crystal & case & theory & remark & core-level C 1s binding energy (from the vacuum level of the adsorbate-free surface, calibrated to one measured line) [eV] \\
\hline
silanol-terminated SiO$_{2}$ (α-cristobalite, (101) face) with 4.9 single ≡Si–OH sites per nm² & C atom (in C3H9O5Si; bonded to 3 H and O; one of 3 alike) of the adsorbed product of the step O-SiMe(OMe)2* + O3 → O-Si(OMe)2(OOOMe)* (earlier: SiMe(OMe)3 binds at O-H and loses OMe as MeOH), surface concentration Γ = 0.61 nm⁻² & r²SCAN ΔSCF on r²SCAN+rVV10 geometries & its lab check passed, but had no case like this; the product may have lower forms & 292.46 \\